NbRuGe (space group Pnma) by DFT-r2SCAN → Ge 4p orbital occupancy per atom 2.8, centroid of the occupied Ge 4p PDOS (E_F = 0) -3.98 eV
C16H14O6Zn (space group P21) by r2SCAN+rVV10 shifted to the HSE06 gap → n_∞ 1.85, electronic part of the relative permittivity (ε_el) 3.43, 589 nm refractive index 1.94, long-wavelength birefringence 0.402, birefringence (λ = 589 nm) 0.551, Abbe number 11
Fr₂Te₃Ti (space group Cmcm, No. 63) by r2SCAN+rVV10 → average Bader charge of Fr 0.78 e, average Bader charge of Ti 1.52 e, average Bader charge of Te -1.02 e
C6H8IN3O2 (space group P-1) by r2SCAN+rVV10 → electron density-of-states effective mass 7.7 mₑ, effective density of states for electrons at room temperature 5.3e+20 per cm³, energy separation to the next conduction band 0.01 eV, hole eff. mass 4.7 mₑ, DOS effective mass m*_DOS (holes) 6.7 mₑ, effective valence band density of states (300 K) 4.4e+20 per cm³
La3Ni2Sn4 (space group C2/m) by DFT-r2SCAN → ⟨V_Bader⟩(La) 24.2 Å3, ⟨V_Bader⟩(Ni) 16.8 Å3, ⟨V_Bader⟩(Sn) 30.5 Å3
Ba5As3H (space group P63/mcm) by r2SCAN+rVV10 → energy separation between the two highest valence bands 0.45 eV
Li3NdBi2 (space group P-3m1) by DFT-r2SCAN → Nd 5d orbital occupancy per atom 2.0, Bi 6s orbital occupancy per atom 1.7, centroid of the occupied Bi 6s PDOS (E_F = 0) -10.97 eV, Bi 6p orbital occupancy per atom 4.3, centroid of the occupied Bi 6p PDOS (E_F = 0) -2.45 eV
La₇Pt₅ (space group C2/m, No. 12) by DFT-r2SCAN → shear modulus G 14.8 GPa, elastic modulus (E) 40.8 GPa, Poisson ratio 0.38, mass density 9.07 g/cc, bulk modulus B 57.3 GPa, universal elastic anisotropy index 2.3